Simulation summary

DFT (r2SCAN) gives Al [Fm-3m] (uniaxial tension along [100] superimposed on a constant hydrostatic pressure of 8 GPa, other stress components relaxed, stress and strain relative to the hydrostatic state) (remark: past the first instability in r2SCAN) a distance between the Al-Al neighbours that the load stretches most (at 17.5% tensile strain) of 2.958 Å, a distance between the Al-Al neighbours that the load stretches most (at 20% tensile strain) of 2.992 Å, a distance between the Al-Al neighbours that the load stretches most (at 22.5% tensile strain) of 3.028 Å, a distance between the Al-Al neighbours that the load stretches most (at 25% tensile strain) of 3.064 Å, a distance between the Al-Al neighbours that the load stretches most (at 27.5% tensile strain) of 3.100 Å and a distance between the Al-Al neighbours that the load stretches most (at 30% tensile strain) of 3.137 Å.